Simulation summary

- hexagonal NdHg<sub>2</sub> (space group P6/mmm): r2SCAN meta-GGA imaginary part of the dielectric constant due to interband transitions at 3 eV 16, imaginary part of the dielectric constant due to interband transitions at 5 eV 5.9
- ZnAu2(CN)8·8H2O (space group P-1): r²SCAN+rVV10 ∂E<sub>g</sub>/∂p -131 meV/GPa, computed hydrostatic deformation potential of the gap (dE_g/dlnV) 2.17 eV, computed hydrostatic deformation potential of the lowest direct gap (dE/d ln V) 2.19 eV, bulk modulus B 16.6 GPa
- tetragonal MnPd<sub>4</sub>Zn<sub>5</sub> (space group P4/mmm): r2SCAN meta-GGA volume per atom 14.0 A^3/atom
- orthorhombic GdY<sub>2</sub>Mg<sub>3</sub>ZnGa<sub>2</sub> (space group Amm2): r2SCAN meta-GGA computed E<sub>gap</sub> 0.00 eV
- rhombohedral LuBiO<sub>3</sub> (space group R3c): GW (G₀W₀@r²SCAN) computed direct band gap 4.76 eV, Z factor at the valence band edge 0.76, quasiparticle residue at the bottom of the conduction band 0.82, computed fundamental gap including spin–orbit effects 4.07 eV, computed minimum direct band gap with spin-orbit coupling 4.20 eV
- hexagonal Ti<sub>9</sub>W<sub>4</sub>Co (space group P6<sub>3</sub>/mmc): r2SCAN meta-GGA total DOS at the Fermi energy calculated with SOC 1.02 per eV per atom, cohesive energy with SOC 5.50 eV atom⁻¹
- rhombohedral K<sub>2</sub>PbBe<sub>2</sub>F<sub>8</sub> (space group R-3m): r²SCAN with spin–orbit coupling spin splitting of the valence band 0.00 meV, linear-in-k valence-band spin-splitting parameter 0.00 eV Å, energy separation of the spin-split conduction bands 0.00 meV, conduction band spin splitting parameter α<sub>c</sub> 0.00 eV Å
- rhombohedral K<sub>3</sub>Na<sub>3</sub>MgBr<sub>8</sub> (space group R-3m): r²SCAN+rVV10 shifted to the HSE06 gap optical absorption edge at 1 μm⁻¹ (direct transitions only) 5.45 eV, computed offset of the absorption onset above the band gap 0.02 eV, optical absorption edge at 10 μm⁻¹ (direct transitions only) 6.29 eV, α<sub>direct</sub> at λ = 589 nm 0.00 per μm, ideal solar cell efficiency for a 0.5 μm thick absorber with direct absorption only 0.0 %
- triclinic SrCu<sub>2</sub>GaF<sub>8</sub> (space group P-1): r2SCAN meta-GGA (remark: metallic, and in good metals electrons carry most of the heat) B/G 2.63, speed of sound (longitudinal) 3.93 km/s, transverse elastic wave velocity v<sub>t</sub> 1.97 km/s, Debye velocity 2.21 km/s, Debye temperature θ<sub>D</sub> 278 K, theoretical minimum κ<sub>L</sub> 0.78 W m-1 K-1
- tetragonal ordered Hf<sub>0.5</sub>Ti<sub>0.5</sub>Rh<sub>3</sub> (space group P4/mmm): r2SCAN meta-GGA Rh–Rh nearest-neighbor distance 2.67 Å, Ti–Rh nearest-neighbor distance 2.70 Å, Hf–Rh nearest-neighbor distance 2.74 Å
- tetragonal Zr<sub>3</sub>Sn<sub>2</sub> (space group P4/mbm): r2SCAN meta-GGA E<sub>f</sub> -0.57 eV atom⁻¹
- triclinic Tl<sub>3</sub>GeTe<sub>3</sub> (space group P-1): r²SCAN+rVV10 effective mass of holes in a direction inclined at 18° to [1−1−1] 0.37 m_0, effective mass of holes in a direction inclined at 6° to [11−1] 1.1 m_0, effective mass of holes in a direction inclined at 14° to [101] 4.6 m_0
- triclinic C<sub>3</sub>H<sub>6</sub>N<sub>8</sub> (space group P-1): r²SCAN+rVV10 average C Bader charge 1.61 e, average H Bader charge 0.47 e, average N Bader charge -0.96 e
- tetragonal K<sub>3</sub>Cu<sub>2</sub>Br<sub>2</sub>Cl<sub>5</sub> (space group I4/mmm): r²SCAN+U+rVV10 E<sub>f</sub> -1.40 eV atom⁻¹
- orthorhombic CuNbO<sub>3</sub> (space group Pnma): r²SCAN shifted to the HSE06 gap computed offset of the absorption onset above the band gap 0.05 eV, optical absorption edge at 10 μm⁻¹ (direct transitions only) 1.59 eV, α<sub>direct</sub> at λ = 589 nm 24 per μm, ideal solar cell efficiency for a 0.5 μm thick absorber with direct absorption only 30.9 %
- tetragonal Ti<sub>3</sub>Mn<sub>2</sub>Ru (space group P4/mmm): r2SCAN meta-GGA B<sub>0</sub> 101 GPa